First-principles data

We ran r²SCAN on Ca2Ir2O7 (#74) and found that its theoretical density is 7.20 g/cm3, its energy relative to the most stable decomposition products is -32 meV/atom, its cohesive energy of the solid is 5.30 eV per atom and its density of states at the Fermi level is 0.37 per eV per atom. We ran r²SCAN on Y4MgN3 (#194) and found that its theoretical density is 4.77 g/cm3, its energy relative to the most stable decomposition products is 47 meV/atom, its cohesive energy of the solid is 5.52 eV per atom and its density of states at the Fermi level is 0.31 per eV per atom.